NiSi(010) slab with one Ir atom substituted at the Ni site 1.6 Å below its Ni/Si-terminated surface, lattice constants ordered b < a < c by rev-vdW-DF2 -> perpendicular height of iridium measured from the outermost atoms of the clean surface -1.51 Å, Ir off-centering distance 0.14 Å, r(Ir–nearest Si) 2.35 Å, r(Ir–nearest Ni) 2.67 Å, Bader charge on Ir -1.61 e, maximal displacement magnitude among host atoms 0.17 Å
single Ir dopant replacing a host atom 4.5 Å under the Pd(111) surface by rev-vdW-DF2 -> perpendicular height of iridium measured from the outermost atoms of the clean surface -4.50 Å, Ir off-centering distance 0.01 Å, r(Ir–nearest Pd) 2.72 Å, Bader charge on Ir 0.01 e, maximal displacement magnitude among host atoms 0.04 Å
substitutional Ir at the Si site 3.0 Å below the Co/Si-terminated CoSi(100) surface by rev-vdW-DF2 -> perpendicular height of iridium measured from the outermost atoms of the clean surface -2.96 Å, Ir off-centering distance 0.03 Å, r(Ir–nearest Co) 2.48 Å, r(Ir–nearest Si) 2.55 Å, Bader charge on Ir -0.76 e, maximal displacement magnitude among host atoms 0.31 Å
Ir on one top-plane Si site of the Si-terminated MnP-type RhSi(011) surface, lattice constants ordered b < a < c by rev-vdW-DF2 -> perpendicular height of iridium measured from the outermost atoms of the clean surface 0.37 Å, Ir off-centering distance 0.50 Å, r(Ir–nearest Si) 2.39 Å, r(Ir–nearest Rh) 2.52 Å, Bader charge on Ir -0.43 e, maximal displacement magnitude among host atoms 0.17 Å
Ir in place of one Rh atom 2.2 Å below the stepped Rh(211) surface by rev-vdW-DF2 -> perpendicular height of iridium measured from the outermost atoms of the clean surface -2.22 Å, Ir off-centering distance 0.02 Å, r(Ir–nearest Rh) 2.60 Å, Bader charge on Ir -0.07 e, maximal displacement magnitude among host atoms 0.01 Å